rhombohedral AgCNS in R3m, ε_[1-100] = +1%, uniaxial; r2SCAN+SOC; energy difference ΔE with respect to the unstrained lattice: 0.056 meV/atom; applied uniaxial stress (σ > 0 for tension): 0.081 GPa